First-principles data

DFT (r2SCAN) gives Mn2SiO4 (Fd-3m) a D_calc of 4.62 g/cm3 and an atomization energy per atom of 5.57 eV per atom. Measurements on Mn2SiO4 (olivine, Pnma) find a density of 4.127 g/cm³ (from X-ray cell).